Task: estimate the optB88-vdW//rev-vdW-DF2 result for the reaction Ru(C6H6)(tmm)(g) + 4 CH3CH(CH3)OH(g) → Ru(s) + 4 CH3C(CH2)OH(g) + 5 C2H4(g) (tmm: trimethylenemethane) (remark: this method missed its lab check, putting depositions too far uphill).
Answer: reaction energy without zero-point or thermal corrections 4.14 eV, free energy change of the reaction at 200 °C, 1 bar of each gas 0.35 eV, free energy change of the reaction at 300 °C, 1 bar of each gas -0.35 eV and free energy change of the reaction at 400 °C, 1 bar of each gas -1.05 eV

Q: What does PBEsol ΔSCF on r²SCAN+rVV10 geometries give for a Si atom (in C2H7NSi; bonded to H and N, and to 2 O of the surface) of the adsorbed product of the step O-H* + O-SiH(NMe2)2* → (O)2SiH(NMe2)* + HNMe2 (earlier: SiH(NMe2)3 binds at O-H and loses NMe2 as HNMe2) on amorphous InGaZnO4 with 6.9 OH per nm² (coverage 0.86 per nm²) (remark: not checked against measurements; one small patch, and a learned potential made the glass; the surface is metastable, as it has a lower form; the product may have lower forms)?
A: The Si 2p3/2 binding energy shift referenced to Si bonded to H and 3 N in gaseous SiH(NMe2)3 is -0.27 eV.

Q: What does rev-vdW-DF2 give for solid Al2Ni(acac)4(OiPr)4 (molecular crystal, space group Ccce, 2 formula units per primitive cell) (remark: this method missed its lab check on differences between like compounds; probably too high, as the crystal has no thermal expansion or disorder; a very soft mode may overstate the entropy and pressure)?
A: The entropy change from crystal to vapour at 298 K and a pressure of 1 bar is 319 J/(mol K).

Q: What does r²SCAN+rVV10 give for N2/r-TiO2(110) (clean) (coverage 0.87 per nm², intact)?
A: The shortest adsorbate–surface N–Ti distance is 2.46 Å and the largest change in N–N bond distance upon adsorption is -0.001 Å.

Q: What does r²SCAN-D4//ωB97X-D3(BJ) give for SiCl2(OH)2 + H2O → SiCl(OH)3 + HCl (gas-phase protonolysis)?
A: The ΔrH(298 K) is -19.6 kJ mol⁻¹.

Q: What does r²SCAN+rVV10 give for a freestanding (111)-oriented HfO2 thin film 2 cation layers thick, cut from the ferroelectric orthorhombic Pca2_1 phase (polar axis c, 1×2 cell, with 1 × (O²⁻ added on the positive face and O²⁻ taken off on the negative face) per 90 Å² cell, faces named by its polarization as cut) (remark: not checked against measurements; the film left that phase as it relaxed, and what it became depends on the search)?
A: The excess stress per surface in the direction of the 7.11 Å cell edge (positive values tensile) is 3.16 N/m, the excess stress per surface transverse to the 7.11 Å cell edge (positive values tensile) is 2.16 N/m and the absolute off-diagonal in-plane component of the excess stress tensor per face, with one axis along the 7.11 Å cell edge is 0.89 N/m.

Q: What does transition-state theory with Eckart tunneling on ωB97M-V//ωB97X-D3(BJ) give for the gas-phase protolysis MoOCl4 + HBr → MoOBrCl3 + HCl (remark: this method missed its lab check on rates)?
A: The log₁₀ reaction probability per collision (100 °C, high-pressure limit) is -9.9, the log₁₀ reaction probability per collision (200 °C, high-pressure limit) is -8.7, the log₁₀ reaction probability per collision (300 °C, high-pressure limit) is -7.8 and the log₁₀ reaction probability per collision (400 °C, high-pressure limit) is -7.2.

Task: estimate the hybrid DFT (HSE06) result for the (N_Ge–Ga_Ge) defect complex in Ge-I (in its lowest form at each charge).
Answer: lowest principal value of the elastic dipole tensor for q = -1, EF = E_VBM (positive = expansive) -11.7 eV, elastic dipole tensor, middle principal component, q = -1, EF at VBM, positive if the defect expands the lattice -9.3 eV and P_max(q = -1, EF = E_VBM), largest eigenvalue of the elastic dipole tensor (positive = expansion) -9.3 eV

Q: What does HISS give for a Si dangling bond (backed by two Si and one Ge) with added OH near the interface of HfO2/SiO2 on Si0.5Ge0.5(001) strained to Si (0.6 Å into the Si0.5Ge0.5 from interface 1, the upper (001) face of Si0.5Ge0.5 against SiO2) (remark: one site in one model; the site was built around H, so may be tight; a lower structure may be missing; its depth differs with its charge; not checked against measurements)?
A: The binding energy with respect to a gas-phase OH radical, positive when bound, with charge q = 0 before and after is 4.73 eV, the binding energy of OH (positive for bound) referenced to the free OH radical, EF at the valence-band maximum of Si0.5Ge0.5 is 4.73 eV, the E_bind (gas-phase OH radical reference, >0 = bound), EF at midgap of Si0.5Ge0.5 is 4.73 eV and the ΔEb (positive if bound) relative to a free OH radical for EF = E_CBM(Si0.5Ge0.5) is 4.36 eV.

Q: What does hybrid DFT (HSE06) give for C on O's site next to Sn on In's site in bixbyite In2O3 (space group Ia-3) (charge 0, spin 1/2, on the In site with 6 O at a mean 2.18 Å, about C1 symmetry, nucleus: O with 1 Sn at 2.16 Å and 3 In at 2.16 to 2.29 Å, 2.88 Å from the atom with the most spin)?
A: The ¹⁷O hyperfine coupling (Axx + Ayy + Azz)/3 is -27.2 MHz, the electron–nuclear dipolar coupling constant T for ¹⁷O (A∥ = A_iso + 2T) is -9.01 MHz, the nuclear quadrupole coupling constant of ¹⁷O is 1.83 MHz, the quadrupole asymmetry parameter is 0.41, the site spin magnetisation (Voronoi-cell integration) is 0.052 electrons and the integrated s spin density inside the atomic PAW sphere is 0.003 electrons.

Task: estimate the HISS result for B on Si's site next to a vacancy of Si in zinc-blende SiGe (space group F-43m) (an ordered alloy, net spin 2 μB at charge -1 and 1 μB at charge -2) (remark: the spin is unsure; the pair isn't bound at some charges).
Answer: mass-weighted displacement ΔQ between charge states -1 and -2 3.04 amu^½ Å and largest atom displacement on changing charge state, -1/-2 0.20 Å

Q: What does HISS give for Re_Al in wurtzite AlN (net spin 1 μB at charge +1 and 0 μB at charge 0) (remark: this method missed its lab check)?
A: The (1+/0) CTL above the VBM is 3.68 eV and the (1+/0) CTL below the CBM is 2.94 eV.

Q: What does DFT (r2SCAN) give for Mn-for-Ti substitutional defect at the coincidence heterointerface between C54 TiSi2(001) and Ta-terminated WC-type TaN(0001) (substituting on the most open Ti site, one solute atom per 1.38 nm², matched at 7:19 surface cells, rotated by 4.2°, TaN strained by -1.2% and -1.8%, with a the shortest axis and c the longest) (remark: not checked against measurements; an idealized interface, with no sites tried inside the TaN; the host has moments that may be an artifact)?
A: The segregation energy E_seg (zero: solute substituting in bulk TiSi2, negative: bound) is -0.72 eV.

Task: estimate the r²SCAN+rVV10 result for the short-circuited TaN(111)/Pca2_1-Hf0.5Zr0.5O2(001)/TaN(111) heterostructure with each electrode terminated by its Ta plane (8 cation planes thick, ordered alloy, rock-salt TaN strained to fit the film, abrupt single-domain model, polarization counted from cubic fluorite, with 1/2 F added for each outermost cation at its top interface, polarized away from the top interface, planes counted from the interface that the polarization points away from) (remark: not checked against measurements; an electrode reconstructed).
Answer: layer-averaged cation Bader charge (cation layer 7) 2.66 e and layer-averaged cation Bader charge (cation layer 8) 2.17 e

Q: What does hybrid DFT (HSE06) give for the C vacancy (V_C) near the SiO2/4H-SiC(11-20) interface (0.7 Å into the 4H-SiC from interface 1, at a site bonded to 4 Si) (remark: one site in one model; the defect moves or rebonds away from this site; includes a wider rearrangement of the stack; this method missed its lab check)?
A: The thermodynamic charge-state transition energy (+1/0) measured from the valence band top of 4H-SiC is 1.40 eV, the EC − ε(+1/0) of 4H-SiC is 1.74 eV, the ε(+1/0) − E_VBM, a-SiO2 is 3.80 eV, the E_CBM(a-SiO2) − ε(+1/0) is 3.67 eV, the thermodynamic charge-state transition energy (0/-1) measured from the valence band top of 4H-SiC is 2.88 eV and the EC − ε(0/-1) of 4H-SiC is 0.26 eV.

Q: What does r²SCAN+rVV10 give for antipolar orthorhombic (Pbca) Hf0.5Zr0.5O2 with Ba on 3.12% of the cation sites and compensating vacancies on 1.56% of the O sites (clamped to the polar phase's (111) plane at +3% biaxial strain, in its own lowest orientation, one quasi-random Zr16Hf15BaO63 cell)?
A: The mean qB(Ba) is 1.55 e, the mean qB(Hf) is 2.73 e, the mean qB(Zr) is 2.69 e and the mean qB(O) is -1.36 e.

Task: estimate the LAK on r²SCAN geometries result for a Zn atom (bonded to 4 O; 3.99 Å from the defect) (the higher in coupling of 2 such) at an O vacancy with one H 3.9 Å away (charge -1; as H on metal; the missing O was bonded to 1 In and 3 Zn; the metals nearest to the vacant site are Zn at 1.5 Å, Zn at 1.7 Å, Zn at 1.8 Å, Zn at 2.6 Å and Zn at 2.9 Å) in amorphous In-Zn oxide (In:Zn = 1:3) (remark: such values missed their lab check; a learned potential made the glass; metals trap two of the electrons, and in HSE06 such forms are almost never as stable as charge +1).
Answer: QCC C_Q for Zn-67 -18.8 MHz

Q: What does DFT-PBEsol give for Ni at the Σ11 (332)[1-10] symmetric tilt grain boundary of fcc Cu (one solute atom per 1.20 nm²) (remark: the same calculation in r2SCAN missed its lab check)?
A: The minimum segregation energy over all sites, relative to a substitutional site in bulk Cu (negative if bound) is 0.00 eV.

Task: estimate the r²SCAN+rVV10 result for one H2O molecule in a-GeO2 (at one cell's bottleneck, centred 2.43 Å from the nearest atom of the undisturbed glass, closest contact H to O 1.84 Å, at the transition state) (remark: a learned potential made the glass; the gas only turns or shifts at the saddle; a lower path may be missing).
Answer: maximum guest harmonic frequency in the frozen-host approximation 3780 1/cm, 2nd largest harmonic wavenumber of the guest species with the host immobilized 3660 1/cm, 3rd highest harmonic frequency of the guest (host atoms fixed) 1660 1/cm, 4th highest harmonic frequency of the guest (host atoms fixed) 560 1/cm, 5th highest harmonic frequency of the guest (host atoms fixed) 510 1/cm and 6th highest harmonic frequency of the guest (host atoms fixed) 270 1/cm

Q: What does ωB97M-V/SMD//B3LYP-D4 give for Ge–Ge bond cleavage in the SiGe cluster model Ge(SiH3)2(OH)-GeH3 by HF2⁻ in aqueous solution (3 further explicit waters, etchant at 1 mol/L, direct path with no adduct) (remark: this method missed its lab check; ωB97M-V's barriers for Ge and SiGe are far above those from measured etch rates)?
A: The per-bond log10 TST rate (rate in s⁻¹) for 1 M etchant at T = 25 °C is -9.2 and the decimal logarithm of the second-order Eyring rate coefficient per bond in dm³ mol⁻¹ s⁻¹ at 25 °C and infinite dilution is -9.2.

Q: What does RPBE on rescaled rev-vdW-DF2 geometries give for Mn in place of one Ti atom 0.2 Å below the TiN(100) surface (remark: the same calculation in rev-vdW-DF2 missed its lab check on pure metals)?
A: The energy change on replacing one Ti with Mn (free-atom Mn and solid Ti references) is -0.48 eV and the segregation energy relative to the equivalent site 4.2 Å below the surface (negative if this site is favored) is -0.34 eV.

Q: What does r²SCAN+rVV10 give for the reaction Zn-O-H* + TiCl4 → Zn-O-TiCl3* + HCl (next cycle's ligand exchange; following O-H* + ZnMe2 → O-ZnMe* + CH4 and then O-ZnMe* + H2O → O-Zn(OH)* + CH4; the grafted Zn is bonded to one O and one OH of the surface) on OH-terminated α-cristobalite SiO2(101) with 4.9 OH nm⁻² as single silanols (1.63 nm² cell) (remark: other bonds change too; charges from the smooth valence density)?
A: The Bader charge on the reacting O atom in the transition state is -1.24 e, the Bader charge on the reacting H atom in the transition state is 0.65 e, the Bader charge on the reacting Ti atom in the transition state is 2.11 e and the Bader charge on the reacting Cl atom in the transition state is -0.73 e.

Task: estimate the ωB97X-D3(BJ) result for the transition state of the gas-phase ligand exchange W((CH3)3CN)2(N(CH3)2)2 + SiH2Cl2 → W((CH3)3CN)2(N(CH3)2)Cl + SiH2ClN(CH3)2 (singlet path).
Answer: bond-breaking W···N distance 2.21 Å, Mayer bond order (MBO) of the W–N bond being broken 0.45, bond-breaking Si···Cl distance 2.26 Å, Mayer bond order (MBO) of the Si–Cl bond being broken 0.78, d(W–Cl) of the forming bond 2.75 Å and Mayer's bond order for the nascent tungsten-chlorine bond 0.33

Q: What does r²SCAN + defect scattering theory give for the (V_Hf–C_i) defect complex in tetragonal Al3Hf (space group I4/mmm, tetragonal) (D022 structure) (remark: not checked against measurements; probably only metastable against splitting into two defects)?
A: The isotropic average of the dilute-limit defect resistivity per at.% is 32.0 μΩ cm per at.%, the a-axis residual resistivity per atomic percent in the dilute limit is 29.3 μΩ cm per at.% and the out-of-plane (c-axis) residual resistivity per at.%, dilute limit is 37.6 μΩ cm per at.%.

Q: What does RPBE//rev-vdW-DF2 give for the decomposition of surface-bound IrO(CH2CHCHCH2) to surface-bound Ir(CH2CHCHCH2) and oxygen adatom on Ir(100)?
A: The forward barrier Ea,fwd, referenced to the adsorbed reactant is 0.74 eV.

Q: What does harmonic transition-state theory on RPBE//rev-vdW-DF2 give for SiH2I2* → SiH2I* + I* on tetragonal MoSi2(112), Si-terminated, 2.4 (CH3)3CN nm⁻² precoverage (1.65 nm² cell) (remark: any barrier to entering the layer is left out)?
A: The log₁₀ of the reaction probability per gas-surface collision at 300 °C, without blocking by the layer is -19.9.

Q: What does ωB97M-V//ωB97X-D3(BJ) give for the gas-phase protolysis Ti(N(CH3)2)3Cp + CH3OH → Ti(N(CH3)2)2(CH3O)Cp + HN(CH3)2?
A: The Eckart transmission coefficient for the highest-energy transition state at 100 °C is 1.3, the Eckart transmission coefficient for the highest-energy transition state at 200 °C is 1.2, the Eckart transmission coefficient for the highest-energy transition state at 300 °C is 1.1 and the Eckart transmission coefficient for the highest-energy transition state at 400 °C is 1.1.

Q: What does RPBE give for a single W adatom on Ta(110) with Cu in a quarter of its top layer (remark: not checked against measurements; the added element's arrangement is assumed)?
A: The surface migration energy by the hopping mechanism, easiest direction is 1.268 eV and the surface exchange barrier is 0.497 eV.

Task: estimate the r²SCAN+rVV10 result for a C atom (in C4H10GaO; bonded to 2 H, C and Ga) of the adsorbed product of the step O-GaEt2* + N2O → O-GaEt(OEt)* + N2 (earlier: GaEt3 binds at O-H and loses Et as C2H6) on hydroxylated β-Ga2O3(010) at a terminal OH coverage of 5.8 nm⁻² and a bridging OH coverage of 5.8 nm⁻² (coverage 0.73 per nm²) (remark: the product may have lower forms).
Answer: d(C–H) 1.09 Å, carbon–carbon bond length 1.53 Å, d(C–Ga) 1.95 Å and vertical distance above the highest heavy atom of the adsorbate-free surface 1.5 Å

Q: What does optB88-vdW//rev-vdW-DF2 give for the reaction Pt(CH2)(CH3)2(Cp)* → Pt(CH3)2(Cp)* + CH2* on Pt(111) (remark: this method puts whole depositions too far uphill; an adsorbate's ring lies on the surface, and has nearly left its metal)?
A: The energy change of the surface reaction, each species adsorbed on its own is -0.47 eV.

Task: estimate the r²SCAN with semicore states result for an O atom (bonded to 2 In and 2 Ga at 1.94 to 2.37 Å) in indium gallium oxide (amorphous, 3 In per 1 Ga) (defect-free, quenched sample 8) (remark: such values missed their lab check; a learned potential made the glass).
Answer: ¹⁷O quadrupolar coupling constant C_Q -3.34 MHz

Q: What does binary-encounter-Bethe (BEB) theory on G0W0 levels//ωB97X-D3(BJ) give for gaseous SiHF2 (name: difluorosilyl radical) (remark: this method missed its lab check)?
A: The total electron ionization (EI) cross-section maximum is 5.34 Å².